Simulation summary

compound & symmetry & functional & result & expt. \\
\hline
CaHg3 & Pm-3m & r2SCAN & E_f -0.41 eV atom⁻¹ & CaHg3 (P63/mmc): formation enthalpy -180 kJ/mol (298 K, Knudsen effusion mass spectrometry) \\
SrPd2H3 & No. 71 & r2SCAN & volumetric mass density 7.09 g/cc; cohesive energy of the solid 3.30 eV atom⁻¹; density of states at the Fermi energy 0.123 per eV per atom & - \\